Calculated properties

1. α-Ge, nitrogen-vacancy complex (V_Ge–N_Ge), in its lowest form at each charge: HSE06 hybrid DFT (remark: the spin is unsure) thermodynamic transition level ε(-1/-2) relative to the valence band maximum at a hydrostatic volumetric strain of -1.5% 0.448 eV, thermodynamic transition level ε(-1/-2) relative to the valence band maximum at a hydrostatic volumetric strain of +1.5% 0.460 eV, charge transition level ε(-1/-2) relative to the VBM at -2% biaxial strain in the (001) plane, most favorable defect orientation 0.248 eV, charge transition level ε(-1/-2) relative to the VBM at +2% biaxial strain in the (001) plane, most favorable defect orientation 0.231 eV, ε(-1/-2) − E_VBM for the lowest-energy orientation under [110] uniaxial stress at -1% strain 0.342 eV, ε(-1/-2) − E_VBM for the lowest-energy orientation under [110] uniaxial stress at +1% strain 0.415 eV
2. wurtzite ZnO (P63mc), Tc on Zn's site, in its lowest form at each charge: HSE06 hybrid DFT (remark: the spin is unsure; not checked against measurements) thermodynamic transition level ε(+2/+1) relative to the valence band maximum at a hydrostatic volumetric strain of -1.5% 1.953 eV, thermodynamic transition level ε(+2/+1) relative to the valence band maximum at a hydrostatic volumetric strain of +1.5% 1.964 eV, (+2/+1) charge transition level above the VBM at -2% biaxial strain in the (001) plane 2.016 eV, (+2/+1) charge transition level above the VBM at +2% biaxial strain in the (001) plane 1.918 eV, ε(+2/+1) − E_VBM for the lowest-energy orientation under [100] uniaxial stress at -1% strain 1.939 eV, ε(+2/+1) − E_VBM for the lowest-energy orientation under [100] uniaxial stress at +1% strain 1.913 eV
3. 2H-AlN, zirconium–hafnium complex (Zr_Al–Hf_Al), in its lowest form at each charge: HSE06 hybrid DFT (remark: its two charges lie on unlike sites or axes; not checked against measurements) thermodynamic transition level ε(+1/0) relative to the valence band maximum at a hydrostatic volumetric strain of -1.5% 4.162 eV, thermodynamic transition level ε(+1/0) relative to the valence band maximum at a hydrostatic volumetric strain of +1.5% 4.169 eV, (+1/0) charge transition level above the VBM at -2% biaxial strain in the (001) plane 4.613 eV, (+1/0) charge transition level above the VBM at +2% biaxial strain in the (001) plane 3.796 eV, ε(+1/0) − E_VBM for the lowest-energy orientation under [100] uniaxial stress at -1% strain 4.269 eV, ε(+1/0) − E_VBM for the lowest-energy orientation under [100] uniaxial stress at +1% strain 4.107 eV
4. C (#227), carbon–arsenic complex (C_i–As_C), in its lowest form at each charge: HSE06 hybrid DFT (remark: the spin is unsure) thermodynamic transition level ε(+1/0) relative to the valence band maximum at a hydrostatic volumetric strain of -1.5% 1.303 eV, thermodynamic transition level ε(+1/0) relative to the valence band maximum at a hydrostatic volumetric strain of +1.5% 1.334 eV, charge transition level ε(+1/0) relative to the VBM at -2% biaxial strain in the (001) plane, most favorable defect orientation 1.049 eV, charge transition level ε(+1/0) relative to the VBM at +2% biaxial strain in the (001) plane, most favorable defect orientation 1.126 eV, ε(+1/0) − E_VBM for the lowest-energy orientation under [110] uniaxial stress at -1% strain 1.204 eV, ε(+1/0) − E_VBM for the lowest-energy orientation under [110] uniaxial stress at +1% strain 1.236 eV
5. HfZrO4 (#7), strontium–scandium complex (Sr_Hf–Sc_Hf), an ordered alloy, in its lowest form at each charge: HSE06 hybrid DFT (remark: the pair may not be bound; not checked against measurements) thermodynamic transition level ε(-1/-3) relative to the valence band maximum at a hydrostatic volumetric strain of -1.5% 1.647 eV, thermodynamic transition level ε(-1/-3) relative to the valence band maximum at a hydrostatic volumetric strain of +1.5% 1.597 eV, (-1/-3) charge transition level above the VBM at -2% biaxial strain in the (001) plane 1.707 eV, (-1/-3) charge transition level above the VBM at +2% biaxial strain in the (001) plane 1.545 eV, defect level E(-1/-3) − Ev, uniaxially stressed along [100] to -1% strain 1.592 eV, defect level E(-1/-3) − Ev, uniaxially stressed along [100] to +1% strain 1.644 eV
6. HfSiO4 (I41/amd), N on O's site next to Si on Hf's site, in its lowest form at each charge: HSE06 hybrid DFT (remark: the supercell may bias an open shell's anisotropy; not checked against measurements) thermodynamic transition level ε(0/-1) relative to the valence band maximum at a hydrostatic volumetric strain of -1.5% 2.610 eV, (0/-1) charge transition level above the VBM at -2% biaxial strain in the (001) plane 2.775 eV, ε(0/-1) − E_VBM for the lowest-energy orientation under [100] uniaxial stress at -1% strain 2.542 eV
7. monoclinic Ga2O3, vanadium-for-gallium substitution, in its lowest form at each charge: HSE06 hybrid DFT (remark: the supercell may bias an open shell's anisotropy; its two charges lie on unlike sites or axes; not checked against measurements) thermodynamic transition level ε(+2/+1) relative to the valence band maximum at a hydrostatic volumetric strain of -1.5% 1.759 eV, thermodynamic transition level ε(+2/+1) relative to the valence band maximum at a hydrostatic volumetric strain of +1.5% 1.871 eV, (+2/+1) charge transition level above the VBM at -2% biaxial strain in the (001) plane 1.688 eV, (+2/+1) charge transition level above the VBM at +2% biaxial strain in the (001) plane 1.873 eV, defect level E(+2/+1) − Ev, uniaxially stressed along [100] to -1% strain 1.775 eV, defect level E(+2/+1) − Ev, uniaxially stressed along [100] to +1% strain 1.855 eV
8. c-Si, sulfur–boron complex (S_Si–B_Si), in its lowest form at each charge: HSE06 hybrid DFT thermodynamic transition level ε(+1/0) relative to the valence band maximum at a hydrostatic volumetric strain of -1.5% 0.824 eV, thermodynamic transition level ε(+1/0) relative to the valence band maximum at a hydrostatic volumetric strain of +1.5% 0.846 eV, charge transition level ε(+1/0) relative to the VBM at -2% biaxial strain in the (001) plane, most favorable defect orientation 0.708 eV, charge transition level ε(+1/0) relative to the VBM at +2% biaxial strain in the (001) plane, most favorable defect orientation 0.673 eV, ε(+1/0) − E_VBM for the lowest-energy orientation under [110] uniaxial stress at -1% strain 0.747 eV, ε(+1/0) − E_VBM for the lowest-energy orientation under [110] uniaxial stress at +1% strain 0.790 eV